single-silanol-terminated (101) surface of α-cristobalite SiO<sub>2</sub> with a hydroxyl density of 4.9 nm⁻², etch step (*O)2HfF2 + HCl(g) → (*O)HfClF2···*OH (HCl adding across the Hf-O back bond; once the site has reacted with 1 HF; Hf in place of the reacting Si atom; the site also has a dative bond to *OH), 1.63 nm² slab model by transition-state theory on RPBE//r2SCAN+rVV10 (remark: r2SCAN+rVV10 missed its lab check on barriers) → log10 reaction rate (s⁻¹ per free site, from gas, 1 Torr, 250 °C) 0.1, log10 reaction rate (s⁻¹ per free site, from gas, 1 Torr, 600 °C) 1.2
Si(100)(2×1)-H, one H atop each dimer atom, etch step (*Si)2(*SiH)GeF + HF(g) → (*Si)2GeF2 + *SiH2 (HF breaking the Ge-Si dimer bond; Ge in place of the reacting Si atom), A = 1.18 nm² per surface cell by transition-state theory on r2SCAN+rVV10 (remark: this method missed its lab check on barriers) → log10 of the rate per empty site in s⁻¹ for gas-phase reactant at 1 Torr crossing the barrier at 25 °C -14.3, log10 of the rate per empty site in s⁻¹ for gas-phase reactant at 1 Torr crossing the barrier at 250 °C -6.8, log10 of the rate per empty site in s⁻¹ for gas-phase reactant at 1 Torr crossing the barrier at 600 °C -2.7, log10 of the rate constant (s⁻¹) from the adsorbed state at 25 °C -12.0, log10 of the rate constant (s⁻¹) from the adsorbed state at 250 °C -1.4, log10 of the rate constant (s⁻¹) from the adsorbed state at 600 °C 4.2